Computed values

DFT-PBE gives SrPbSn2O6 (P4/mmm, tetragonal) a CBM effective mass of 0.24 mₑ.
DFT-PBEsol gives Ag3CuNi2Sn2 (Pm, monoclinic) a density of states N(E) averaged over approximately EF ± 0.2 eV of 0.445 states/eV per atom.
revPBE predicts that TiW (Pm-3m, cubic) (-1% biaxial strain in the (001) plane) has a theoretical band gap of 0.00 eV.
SevenNet-l3i5 (machine-learned potential) gives TiYAl2O6 (I-42m, tetragonal) an average volume per atom of 9.8 Å^3/atom.